harmonic transition-state theory on RPBE//rev-vdW-DF2 run on the reaction CH2C(CH)CH2* → CH2C(CH)CH* + H* on Al/Ru-terminated RuAl(110) finished: log10 of the forward rate constant in s⁻¹ (200 °C) = 7.1, log10 of the forward rate constant in s⁻¹ (300 °C) = 8.1, log10 of the forward rate constant in s⁻¹ (400 °C) = 8.9, log10 of the backward rate constant in s⁻¹ (300 °C, per site at unit coverages) = 8.4